- Ge-doped tetragonal ZrO<sub>2</sub> (P42/nmc) with 6.25% of the cation sites substituted, coherent with the (111) plane of the polar phase at +2% biaxial strain, in its own most stable orientation, one SQS supercell (Zr<sub>30</sub>Ge<sub>2</sub>O<sub>64</sub>): r2SCAN+rVV10 (remark: the tetragonal cell is distorted, and is tetragonal only on average) effective coordination number of Ge 4.0, average first-shell bond length of Ge 1.796 angstrom, effective coordination number of Zr 6.3, average first-shell bond length of Zr 2.140 angstrom, effective coordination number of O 3.0, average first-shell bond length of O 2.100 angstrom